[DFT-PBE] rhombohedral PtNi3Si4 (R3), (0001) biaxial strain, ε∥ = -4.5%, ε⊥ = 0: mean nearest-neighbour distance = 2.327 Å, d_min(Pt–first shell) = 2.414 Å, maximum distance from Pt to its first-shell neighbors = 2.767 Å